First-principles data

In2SbSe (P4/mmm), (110) surface / r2SCAN / work function φ 4.40 eV
Er2FeIr3 (P63/mmc), (0001) surface / r2SCAN / work function φ 2.91 eV
B2 La3 N3 Rh2 (I4/mmm), (112) slab / r2SCAN / work function φ 2.69 eV
Fe2GeSi (P4/mmm), (103) surface, no spin / PBEsol / work function φ 4.76 eV
Ga4 Ge4 La3 (Immm), (114) slab / r²SCAN+rVV10 / work function φ 3.92 eV
Al3 La4 O10 (I4/mmm), (001) slab / r2SCAN / work function φ 2.84 eV
Ni5B2 (C2/c), (201) surface, no spin / RPBE / work function φ 4.80 eV
MnFe6Co5 (Cmmm), (111) surface / r2SCAN / work function φ 4.10 eV
C1 Ta1 Zr1 (C2/m), (001) slab / r2SCAN / work function φ 3.90 eV
Bi8 La4 Zn3 (I-42m), (101) slab / r²SCAN+rVV10 / work function φ 3.79 eV
Tc5Si3 (I4/mcm), (101) surface / PBEsol / work function φ 4.88 eV
La2Pt4B (P21/m), (011) surface / PBEsol / work function φ 3.82 eV
Li4 Mg1 (R-3m), (0001) slab / r²SCAN+rVV10 / work function φ 3.32 eV
Au1 Cs4 (Cmmm), (221) slab / r²SCAN+rVV10 / work function φ 1.91 eV
Ag1 Ca1 Mg1 (Pnma), (101) slab / r²SCAN+rVV10 / work function φ 3.07 eV
B2 Gd1 Ir3 (P6/mmm), (20-21) slab / r2SCAN / work function φ 4.17 eV